{"compound": "c-silicon", "system": "defect pair of an interstitial O atom and a lattice vacancy, M_tot = 0 μ_B at q = 0, M_tot = 1 μ_B at q = -1", "method": "HISS", "remark": "a lower electronic state was found; such values missed their lab check", "vertical PL energy, conduction band electron captured by the defect at q = 0 [eV]": 0.20, "vertical photoionisation energy for electron release from charge state -1 [eV]": 0.56, "vertical emission energy for radiative hole capture at charge state -1 [eV]": 0.87, "vertical excitation energy from the VBM to the defect level, initial charge state 0 [eV]": 1.22}
{"compound": "monoclinic HfO2", "space_group": "P21/c", "system": "Os on Hf's site, net spin 2 μB at charge 0 and 1 μB at charge -1", "method": "r2SCAN", "remark": "the host also self-traps holes; such energies were too low in their lab check", "vertical emission energy for radiative hole capture at charge state -1 [eV]": 2.08, "vertical excitation energy from the VBM to the defect level, initial charge state 0 [eV]": 3.64}
{"compound": "alpha-germanium", "system": "substitutional Ta dopant, M_tot = 1 μ_B at q = 0, M_tot = 2 μ_B at q = -1", "method": "HISS", "remark": "such values missed their lab check", "vertical PL energy, conduction band electron captured by the defect at q = 0 [eV]": 0.55, "vertical photoionisation energy for electron release from charge state -1 [eV]": 0.61, "vertical emission energy for radiative hole capture at charge state -1 [eV]": 0.45, "vertical excitation energy from the VBM to the defect level, initial charge state 0 [eV]": 0.52}
{"compound": "hexagonal gallium nitride", "system": "defect pair of a vacancy on the N sublattice and substitutional Cd on the Ga site, M_tot = 0 μ_B at q = +2, M_tot = 1 μ_B at q = +1", "method": "r2SCAN", "remark": "one charge is never the lowest (negative U); such energies were too low in their lab check", "vertical PL energy, conduction band electron captured by the defect at q = +2 [eV]": 1.46, "vertical excitation energy from the VBM to the defect level, initial charge state +2 [eV]": 0.91}
{"compound": "A-lanthana", "system": "substitutional Mn on the La site, M_tot = 3 μ_B at q = +1, M_tot = 4 μ_B at q = 0, metastable state at q = 0", "method": "r2SCAN", "remark": "one charge is never the lowest (negative U); such energies were too low in their lab check", "vertical PL energy, conduction band electron captured by the defect at q = +1 [eV]": 1.31, "vertical photoionisation energy for electron release from charge state 0 [eV]": 4.03}
{"compound": "zinc-blende SiGe", "space_group": "F-43m", "system": "interstitial Si, an ordered alloy, net spin 1 μB at charge +1 and 0 μB at charge 0", "method": "HSE06", "remark": "one charge is never the lowest (negative U); such energies were too low in their lab check", "vertical PL energy, conduction band electron captured by the defect at q = +1 [eV]": 0.56, "vertical excitation energy from the VBM to the defect level, initial charge state +1 [eV]": 0.53}
{"compound": "low quartz (silica)", "system": "defect pair of substitutional Sn on the Si site and substitutional Mg on the Si site, M_tot = 2 μ_B at q = +2, M_tot = 1 μ_B at q = +1, metastable state at q = +1", "method": "r2SCAN", "remark": "it has rearranged away from the named sites; the same atoms are lower as another defect; one charge would lose its carrier to a band; such energies were too low in their lab check", "vertical PL energy, conduction band electron captured by the defect at q = +2 [eV]": 5.94, "vertical excitation energy from the VBM to the defect level, initial charge state +2 [eV]": 0.67}
{"compound": "monoclinic zirconium dioxide", "system": "vacancy on the O sublattice, O site with Zr coordination number 3 and average bond distance 2.09 Å, supercell moment 0 μB for charge +2, 1 μB for charge +1", "method": "DD-r2SCAN", "remark": "the host also self-traps holes; such values missed their lab check", "vertical emission energy for radiative hole capture at charge state +1 [eV]": 2.83, "vertical excitation energy from the VBM to the defect level, initial charge state +2 [eV]": 5.15}
{"compound": "4H-SiC", "space_group": "P63mc", "system": "F on C's site next to a vacancy of Si, on the hexagonal site of Si and the quasi-cubic site of C, net spin 1 μB at charge +2 and 2 μB at charge +1", "method": "DD-r2SCAN", "remark": "may be a broken-symmetry spin state; such values missed their lab check", "vertical PL energy, conduction band electron captured by the defect at q = +2 [eV]": 2.27, "vertical photoionisation energy for electron release from charge state +1 [eV]": 2.83, "vertical emission energy for radiative hole capture at charge state +1 [eV]": 0.67, "vertical excitation energy from the VBM to the defect level, initial charge state +2 [eV]": 1.23}
{"compound": "beta-gallium(III) oxide", "space_group": "C2/m", "system": "substitutional W on the Ga site, Ga site with O coordination number 6 and average bond distance 2.00 Å, supercell moment 0 μB for charge +3, 1 μB for charge +2", "method": "r2SCAN", "remark": "such energies were too low in their lab check", "vertical PL energy, conduction band electron captured by the defect at q = +3 [eV]": 0.73, "vertical photoionisation energy for electron release from charge state +2 [eV]": 2.77}
{"compound": "β-Si3N4", "space_group": "P63/m", "system": "Cd on Si's site, net spin 1 μB at charge -1 and 0 μB at charge -2", "method": "HSE06", "remark": "such energies were too low in their lab check", "vertical PL energy, conduction band electron captured by the defect at q = -1 [eV]": 3.46, "vertical photoionisation energy for electron release from charge state -2 [eV]": 5.04, "vertical emission energy for radiative hole capture at charge state -2 [eV]": 0.72, "vertical excitation energy from the VBM to the defect level, initial charge state -1 [eV]": 2.31}
{"compound": "sinoite (disilicon dinitride oxide)", "system": "interstitial H atom, M_tot = 1 μ_B at q = 0, M_tot = 0 μ_B at q = -1", "method": "HISS", "remark": "one charge is never the lowest (negative U); such values missed their lab check", "vertical PL energy, conduction band electron captured by the defect at q = 0 [eV]": 1.22, "vertical photoionisation energy for electron release from charge state -1 [eV]": 6.26, "vertical emission energy for radiative hole capture at charge state -1 [eV]": 1.17, "vertical excitation energy from the VBM to the defect level, initial charge state 0 [eV]": 6.21}
{"compound": "wurtzite aluminum nitride", "space_group": "P63mc", "system": "interstitial C atom, M_tot = 2 μ_B at q = 0, M_tot = 1 μ_B at q = -1, metastable state at q = 0", "method": "HSE06", "remark": "the spin is unsure; such energies were too low in their lab check", "vertical PL energy, conduction band electron captured by the defect at q = 0 [eV]": 0.83, "vertical photoionisation energy for electron release from charge state -1 [eV]": 3.06, "vertical emission energy for radiative hole capture at charge state -1 [eV]": 2.53, "vertical excitation energy from the VBM to the defect level, initial charge state 0 [eV]": 4.76}
{"compound": "carbon", "space_group": "Fd-3m", "system": "lattice vacancy, M_tot = 2 μ_B at q = 0, M_tot = 3 μ_B at q = -1, metastable state at q = 0", "method": "r2SCAN", "remark": "such energies were too low in their lab check", "vertical PL energy, conduction band electron captured by the defect at q = 0 [eV]": 2.59, "vertical photoionisation energy for electron release from charge state -1 [eV]": 2.79, "vertical emission energy for radiative hole capture at charge state -1 [eV]": 1.57, "vertical excitation energy from the VBM to the defect level, initial charge state 0 [eV]": 1.77}
{"compound": "sapphire (aluminum oxide)", "system": "substitutional Fe on the Al site, M_tot = 5 μ_B at q = 0, M_tot = 4 μ_B at q = -1", "method": "HISS", "remark": "such values missed their lab check", "vertical PL energy, conduction band electron captured by the defect at q = 0 [eV]": 3.72, "vertical photoionisation energy for electron release from charge state -1 [eV]": 6.13, "vertical emission energy for radiative hole capture at charge state -1 [eV]": 3.32, "vertical excitation energy from the VBM to the defect level, initial charge state 0 [eV]": 5.72}
{"compound": "HfSiO4", "space_group": "I41/amd", "system": "vacancy of Si, net spin 1 μB at charge -1 and 2 μB at charge -2, in a metastable form at charge -2", "method": "HSE06", "remark": "one charge is never the lowest (negative U); a lower electronic state was found; such energies were too low in their lab check", "vertical PL energy, conduction band electron captured by the defect at q = -1 [eV]": 0.09, "vertical photoionisation energy for electron release from charge state -2 [eV]": 2.26, "vertical emission energy for radiative hole capture at charge state -2 [eV]": 4.98, "vertical excitation energy from the VBM to the defect level, initial charge state -1 [eV]": 7.16}